First-principles data

We ran DFT-r2SCAN on the (105) surface of Ti3CN2 [Immm] and found that its work function is 2.91 eV.
We ran DFT-r2SCAN on the (110) face of Sr2As [I4/mmm, #139] and found that its work function is 2.05 eV.
When the (112) face of Hf2IrN2 [I4/mmm, #139] is calculated with DFT-PBEsol, the work function is 3.52 eV.
When the (221) face of A15 Mo3Ge is calculated with DFT-r2SCAN, the work function is 4.18 eV.
We ran DFT-r2SCAN on the (113) face of Er2FeGa8 [P4/mmm, #123] and found that its work function is 4.26 eV.
When the (112) face of Mn3Fe3Cu2 [Pmmm, #47] is calculated with DFT-r2SCAN, the work function is 4.63 eV.
We ran r2SCAN+rVV10 on the (111) face of B33 HfPt [Cmcm, #63] and found that its work function is 4.22 eV.
We ran DFT-r2SCAN on the (114) surface of Nb12InSn3 [Pmmm] and found that its work function is 3.99 eV.
When the (110) face of tetragonal Nb3Si is calculated with r2SCAN+rVV10, the work function is 3.75 eV.
When the (100) face of Dy3U2Ru4 [C2/m, #12] is calculated with DFT-r2SCAN, the work function is 3.13 eV.
When the (110) surface of HfTa4Mo5 [P4/mmm] is calculated with DFT-r2SCAN, the work function is 4.61 eV.
When the (110) face of L21 Ru2TiGe is calculated with DFT-r2SCAN, the work function is 4.36 eV.
We ran DFT-r2SCAN on the (10-10) face of MnIr3 [P63/mmc, #194] and found that its work function is 4.91 eV.
When the (001) face of RhGaGe [P21/m, #11] is calculated with DFT-r2SCAN, the work function is 4.12 eV.
When the (203) surface of Zr2NbC3 [Pnma] is calculated with DFT-r2SCAN, the work function is 3.52 eV.
We ran DFT-r2SCAN on the (170) face of ZrPdAl2 [Cmcm, #63] and found that its work function is 4.25 eV.